First-principles data

With PBE0-D3(BJ)/SMD//B3LYP-D4, we obtain for the aqueous oxidation of the Si-Si bond of SiH(OSiH3)2-SiH3 (a cluster model of silicon's native oxide) by peracetic acid with HF (microsolvated by 3 additional waters, 1 M etchant with its components preassociated, oxidation via a stepwise route) (remark: this method missed its lab check; the change with temperature is unreliable) a log10 k (Eyring, per bond, k in s⁻¹, 80 °C, 1 M preassociated etchant) of -1.4.